Calculated properties

When the reaction SiH2* → SiH* + H* (decomposition of an adsorbed fragment; the group's H moves to a surface Si atom that is two bonds from its site) bridging the two atoms of one dimer (Si and Si) on otherwise clean Si(001)-2×1, with one Ge atom in the nearest like top site that isn't bonded to the site (2.36 nm² cell) is calculated with transition-state theory on RPBE//r2SCAN+rVV10 (remark: r2SCAN+rVV10 missed its lab check on barriers; the path was followed in a higher electronic state), the common logarithm of the reaction rate constant over the barrier (s⁻¹) at T = 400 °C is 5.7, the common logarithm of the reaction rate constant over the barrier (s⁻¹) at T = 600 °C is 7.4, the common logarithm of the reaction rate constant over the barrier (s⁻¹) at T = 800 °C is 8.5 and the common logarithm of the reaction rate constant over the barrier (s⁻¹) at T = 1000 °C is 9.2. When the etch step (*O)2Si(OH)2 + H2O(g) + H2O(g) → (*O)Si(OH)3 + *OH + H2O(g) (H2O breaking the Si-O back bond, with a second H2O as the proton's relay) on amorphous SiO2 surface bearing 4.1 OH per square nanometre (at a site where one Si atom starts bonded to O at 1.60, O at 1.63, O at 1.64, O at 1.64 Å, 1.45 nm² cell) is calculated with transition-state theory on RPBE//r2SCAN+rVV10 (remark: r2SCAN+rVV10 missed its lab check on barriers; a higher saddle may lie on the way; one patch of a glass that a learned potential made; one site of one small amorphous model; the surface is metastable, as it has a lower form), the log10(k/s⁻¹) from the adsorbed state at 25 °C is -16.2, the log10(k/s⁻¹) from the adsorbed state at 250 °C is -5.1 and the log10(k/s⁻¹) from the adsorbed state at 600 °C is 0.7. When the reaction Sb(CH3)3(g) → Sb(CH3)2* + CH3* (dissociative adsorption) at two neighbouring rebonded atoms at a step's foot (bare Si and bare Si) on otherwise H-passivated Si(001)-2×1 surface with rebonded SB steps (4.73 nm² cell) is calculated with transition-state theory on RPBE//r2SCAN+rVV10 (remark: r2SCAN+rVV10 missed its lab check on barriers), the log10(k/s⁻¹) from the adsorbed state at 800 °C is 6.3 and the log10(k/s⁻¹) from the adsorbed state at 1000 °C is 7.3.